Computed values

According to SCAN+rVV10, HfSiC2 (R3m, rhombohedral) (remark: doubtful) has an electron band mass of 0.61 mₑ.